{"formula": "hexagonal titanium niobium carbide (Ti2NbC3)", "sg": "P6_3/mmc", "xc": "r2SCAN", "V/N [Å3/atom]": 10.5}
{"formula": "monoclinic Ga4GeSi2As6Se3", "sg": "C2", "xc": "r2SCAN", "calculated density [g/cc]": 4.87, "decomposition energy ΔE_d (compound minus competing phases) [meV/atom]": 69, "cohesive energy E_c [eV/atom]": 3.41}
{"formula": "orthorhombic praseodymium titanium nitride (PrTiN2)", "sg": "Pmmn", "xc": "r2SCAN", "modulus of rigidity (G) [GPa]": 97, "Young's modulus E [GPa]": 245}
{"formula": "hexagonal KBaAu4 intermetallic", "sg": "P6/mmm", "xc": "r2SCAN", "net magnetization [μB/atom]": 0.00}
{"formula": "fergusonite LaNbO4", "sg": "C2/c", "xc": "r²SCAN with independent particles and HSE06's gap, where absorption reaches 1 per μm", "remark": "by direct transitions alone, 0.09 eV above the indirect gap", "threshold energy hν for an absorption coefficient of 1 per micron [eV]": 5.46}
{"formula": "tetragonal MnOsAl4 intermetallic", "sg": "P4/mmm", "xc": "r2SCAN", "ΔH_f [eV/atom]": -0.41}
{"formula": "cubic bismuth oxide (Bi2O3)", "sg": "Fd-3m", "xc": "r²SCAN+rVV10", "modulus of rigidity (G) [GPa]": 21.7, "Young's modulus E [GPa]": 55.3, "experimental value": "Bi2O3 (β (tetragonal)): Young's modulus = 90 GPa (490 nm film on fused quartz, (021) oriented, nanoindentation)"}
{"formula": "hexagonal scandium tantalum nitride (ScTaN2)", "sg": "P6_3/mmc", "case": "(10-10) surface plane", "xc": "r2SCAN", "specific surface energy [J m-2]": 2.42}